Simulation summary

Formula & Symmetry & Case & Method & Remark & Surface energy σ [J m⁻²] \\
\hline
V4Pt & R-3m & (10-11) surface, 10.5 Å film & DFT-PBEsol & - & 3.07 \\
Sc$_{3}$P$_{2}$(010) slab & Pnma, #62 & 3.7-Å-thick slab & hybrid DFT (HSE06) & doubtful: it includes the strain energy of another functional's geometry & 1.61 \\
Sr$_{2}$CdTeO$_{6}$(010) slab & C2/m, #12 & 11.5-Å-thick slab & DFT (LDA) & doubtful: it includes the strain energy of another functional's geometry & 1.11 \\
ZrTi$_{3}$Ge$_{2}$(100) slab & I4mm, #107 & 7.4-Å-thick slab & DFT (r2SCAN) & - & 2.14 \\